Simulation summary

## Co5GaAl4 in P4/mmm
r²SCAN results
elastic constant C33: 332.9 GPa
elastic constant C44: 155.4 GPa
Poisson's ratio (Hill): 0.233
polycrystalline longitudinal sound velocity: 7.329 km/s
transverse elastic wave velocity in the polycrystal: 4.324 km/s
θD from the mean sound velocity: 635.6 K

## Mg2ZrPbO6 in R3, on the lattice of Mg2ZrSnO6
r²SCAN results
elastic constant C33: 236.4 GPa
elastic constant C44: 87.11 GPa
Poisson's ratio (Hill): 0.291
polycrystalline longitudinal sound velocity: 6.593 km/s
transverse elastic wave velocity in the polycrystal: 3.579 km/s
θD from the mean sound velocity: 529.4 K

## SnZnS2 in P3m1
r2SCAN+D3(BJ) results
elastic constant C33: 39.37 GPa
elastic constant C44: 13.17 GPa
Poisson's ratio (Hill): 0.247

## CoAl5 in P4/mmm, cell parameters taken from AgAl5
r²SCAN results
elastic constant C33: 113.4 GPa
elastic constant C44: 13.58 GPa
Poisson's ratio (Hill): 0.290
polycrystalline longitudinal sound velocity: 5.636 km/s
transverse elastic wave velocity in the polycrystal: 3.063 km/s
θD from the mean sound velocity: 402.7 K

## SrCaCr2O8 in I-4m2
PBEsol results
elastic constant C33: 181.5 GPa
elastic constant C44: 27.73 GPa
Poisson's ratio (Hill): 0.343
polycrystalline longitudinal sound velocity: 5.429 km/s
transverse elastic wave velocity in the polycrystal: 2.653 km/s
θD from the mean sound velocity: 364.8 K

## W3Si2 in P4/mbm, on the lattice of Nb3Si2
HSE06 results
elastic constant C33: 203.1 GPa
elastic constant C44: 111.7 GPa
Poisson's ratio (Hill): 0.348
polycrystalline longitudinal sound velocity: 4.408 km/s
transverse elastic wave velocity in the polycrystal: 2.127 km/s
θD from the mean sound velocity: 284.4 K

## Ca3Cu2Hg2P4 in P-3m1
r²SCAN results
elastic constant C33: 90.60 GPa
elastic constant C44: 21.47 GPa
Poisson's ratio (Hill): 0.277
polycrystalline longitudinal sound velocity: 4.450 km/s
transverse elastic wave velocity in the polycrystal: 2.470 km/s
θD from the mean sound velocity: 300.2 K

## TaGe2 in P6222
HSE06 results
elastic constant C33: 442.8 GPa
elastic constant C44: 115.8 GPa
Poisson's ratio (Hill): 0.208
polycrystalline longitudinal sound velocity: 5.423 km/s
transverse elastic wave velocity in the polycrystal: 3.292 km/s
θD from the mean sound velocity: 430.1 K